Simulation summary

Q: What does r2SCAN give for a pair made of B replacing Si and Ti replacing Hf (BSi–TiHf) in zircon-type hafnium(IV) silicate (charge -1, C2v symmetry, local vibrational mode: the 2nd highest of 4, in a phonon gap) (remark: its lab check passed, but had no case like this)?
A: The isotopic shift Δν in the harmonic approximation (¹⁰B relative to ¹¹B at the B atom of the defect) is 15.1 cm^-1.

Q: What does r2SCAN+rVV10 give for a w-Al₀.₆₇Sc₀.₃₃N(0001) capacitor (Mo(110) electrodes, shorted, V = 0) (8 cation planes thick, ordered alloy with zigzag chains of the rarer cation, bcc Mo strained to fit the film, single domain, with Si in place of all the outermost cations at its top interface, polarized away from the top interface, at the interface that the polarization points away from) (remark: not checked against measurements; an interface reacted; the film reconstructed here)?
A: The distance between the film's outermost cation plane and the first electrode plane is 2.55 Å, the vertical buckling in the electrode's terminating layer at the interface is 0.25 Å, the total Bader charge in the interface-side half of the electrode slab is 3.01 e/nm², the average net Bader charge of the outermost N in the film is -2.18 e and the largest outward offset of the film's N from its terminal cation layer is 0.49 Å.

Q: What does r2SCAN+rVV10 give for the band of the Si-O stretch of O bonded to B and Si (mixed with the B-O stretch of OH bonded to B and Hf; one mode per cell) at the reacting site after the step B-O-H* + HfCl4 → B-O-HfCl3* + HCl (earlier: BCl3 binds at O-H and loses Cl as HCl, then H2O replaces the grafted group's Cl with OH, releasing HCl (twice)) on alpha-cristobalite SiO₂ (101) surface carrying 4.9 × 10¹⁴ single silanols/cm² (1.6 nm² cell) (remark: such values missed their lab check in r2SCAN+rVV10; the product may have lower forms)?
A: The wave number (harmonic) is 1066 cm^-1 and the harmonic wavenumber after deuteration (H → D) is 1056 cm^-1.

Q: What does rev-vdW-DF2 give for the band of the C-C stretch of CH2 bonded to C and Ir (one mode per cell) at the reacting site after the step Ru(EtCp)2 → C14H17Ru* + H* (Ru(EtCp)2 dissociates at a C-H bond of an ethyl's CH3) on clean (111) surface of iridium (1.0 nm² cell) (remark: such values missed their lab check in r2SCAN+rVV10; the product may have lower forms)?
A: The wave number (harmonic) is 970 cm^-1.

Task: estimate the transition-state theory with Eckart tunneling on PBE0-D3(BJ)//ωB97X-D3(BJ) result for the vapor-phase conversion of HfI₄ to Hf(N(CH₃)₂)I3 by protonolysis with HN(CH₃)₂ (byproduct HI) (remark: the same calculation in ωB97M-V missed its lab check on rates).
Answer: log10 of the high-pressure-limit rate constant (cm³ molecule⁻¹ s⁻¹) at 100 °C -20.3, log10 of the high-pressure-limit rate constant (cm³ molecule⁻¹ s⁻¹) at 200 °C -18.9, log10 of the high-pressure-limit rate constant (cm³ molecule⁻¹ s⁻¹) at 300 °C -18.0 and log10 of the high-pressure-limit rate constant (cm³ molecule⁻¹ s⁻¹) at 400 °C -17.3

Q: What does HSE06 on r2SCAN+rVV10 geometries give for strontium-doped HfO₂, antipolar orthorhombic phase (Pbca), 3.12% of cation sites doped, 1.56% of oxygen sites vacant as compensation (clamped to the polar phase's (001) plane at +2% biaxial strain, in its own lowest orientation, one quasi-random Hf31SrO63 cell) (remark: not checked against measurements)?
A: The HOMO energy relative to the polar Pca2_1 film, anion-aligned is -0.13 eV and the ΔE_CBM vs polar Pca21 film (anion alignment) is 0.57 eV.

Q: What does rev-vdW-DF2 give for the reaction TiCpCl3* → TiCpCl2* + Cl* on Al-terminated γ-TiAl(110) precovered with 17.5 Al per nm² (1.37 nm² cell)?
A: The TS Ti···Cl distance (bond cleavage) is 2.77 Å, the abs(ν_imag) at the TS, rigid slab is 52 cm^-1, the q_Bader(ads) at the TS is -1.44 e and the change in forward activation energy on including zero-point energy is -0.01 eV.

Task: estimate the r2SCAN-D4//ωB97X-D3(BJ) result for the gas-phase ligand exchange HfH2Cl2 + SiH4 → HfH3Cl + SiH3Cl (remark: not checked against measurements).
Answer: 298 K reaction enthalpy 137.9 kJ mol⁻¹

Task: estimate the r2SCAN+rVV10 result for an O atom (in C9H17N2O3Zr; bonded to C and O, and to Zr of the surface) of the adsorbed product of the step O-Zr(C5H5)(NMe2)2* + O3 → O-Zr(C5H5)(NMe2)(NMeCH2-OOOH)* (earlier: ZrCp(NMe2)3 binds at O-H and loses NMe2 as HNMe2) on hydroxylated monoclinic ZrO2(-111), with 4.5 bridging OH per nm² (coverage 0.75 per nm²) (remark: the product may have lower forms).
Answer: d(O–C) 1.48 Å, bonded O–O distance 1.49 Å, d(O–Zr_surf) 2.45 Å and height z (z = 0 at the top heavy atom of the adsorbate-free surface) 0.5 Å

Task: estimate the r2SCAN-D4/SMD//B3LYP-D4 result for the aqueous cleavage of the Hf-O bond of Hf(OSiH3)2(OH)-OSiH3 (a cluster model of a silicate of Hf) by H3PO4 (3 further explicit waters, etchant at 1 mol/L, a path on which the metal first binds the new group) (remark: this method missed its lab check; includes the metal's uptake of water; the metal may hold too few waters; forms with a further bridge, which can be much lower, were left out).
Answer: reactant-complex free energy at 25 °C, referenced to the free reactants -62.5 kJ mol⁻¹, Gibbs free energy change at 25 °C from the separated reactants to transition state 1 (Hf-O bond-forming step) -20.5 kJ mol⁻¹, Gibbs free energy of the first intermediate (bond intact, new non-water ligand on the metal) relative to the separated reactants at 25 °C -85.4 kJ mol⁻¹, ΔG‡ of TS2 (2 H transfers) measured from the separated reactants at 25 °C -66.6 kJ mol⁻¹, G_rel of intermediate 2 after coordination of a new non-water ligand to the metal and before bond cleavage (25 °C, reference: separated reactants) -68.7 kJ mol⁻¹ and Gibbs free energy of TS3 (Hf-O bond cleavage) relative to the separated reactants at 25 °C -29.3 kJ mol⁻¹

Q: What does HSE06 ΔSCF on r2SCAN geometries give for an In atom (with a share of the trapped electrons; neighbours O at 2.13, 2.17, 2.22, 2.32 and 2.41 Å; nearest metal In at 2.89 Å; 2.69 Å from the defect) at interstitial H (charge -1; as a hydroxyl; nearest metals In at 2.6 Å, In at 2.7 Å, In at 2.7 Å, In at 2.7 Å and In at 2.7 Å) in amorphous multicomponent oxide with In, Ga and Zn cations in a mole ratio of 4:1:1 (remark: not checked against measurements; a learned potential made the glass; the structure isn't a minimum in HSE06; it may ionize in a larger cell; metals trap two of the electrons, and in HSE06 such forms are almost never as stable as charge +1; without the cell's charged background, about 0.2 eV higher per unit of positive charge)?
A: The In 3d core-level shift (CLS) from the mean In binding energy in the pristine film is -0.19 eV.

Task: estimate the harmonic transition-state theory on optB88-vdW//rev-vdW-DF2 result for the reaction SiH3N(CH3)2* → SiH2N(CH3)2* + H* on Ni/Si-terminated NiSi(111) precovered with 1.9 acac per nm² (1.54 nm² cell, acac: acetylacetonate) (remark: the same calculation in rev-vdW-DF2 missed its lab check on clean surfaces' barriers; an adsorbed state may be short-lived; the saddle has no imaginary mode on a rigid slab; may be too fast, as any rise to the separated fragments isn't counted).
Answer: base-10 logarithm of the forward reaction rate constant in s⁻¹ at 200 °C 8.8, base-10 logarithm of the forward reaction rate constant in s⁻¹ at 300 °C 9.4 and base-10 logarithm of the forward reaction rate constant in s⁻¹ at 400 °C 9.8